According to r²SCAN, PdScBC (P4/nmm) has a width of the hyperbolic energy window of 0.00 eV, a metric chroma (C*) of 5, a color coordinate L* of 69, an a* value of 1, a CIELAB b* of -4 and a minimum plasma energy over polarizations of 3.01 eV.
According to r²SCAN, A15 V3As (Pm-3n) has a calculated band gap E_g of 0.00 eV. In the lab, it shows a band gap of 0 eV (A15, a metal, no gap).
According to r²SCAN, a (21-31) slab of Mg6Li (R-3) has a surface formation energy of 0.66 J/m².
According to r²SCAN, Ni3CuO6 (R3) has a daylight transmittance at a film thickness of 10 nm of 27 %, a plasmonic figure of merit −ε′/ε″ at 633 nm of 0.00, a reflectance R at λ = 633 nm of 44 %, a variation of reflectance R with polarisation at 633 nm of 8 points, a mean imaginary relative permittivity ε″ due to interband transitions in the 800–2500 nm range of 20.4 and a spectrally averaged (700–1350 nm) volume-normalised absorption of a small nanosphere in water of 7.2 μm² per μm³.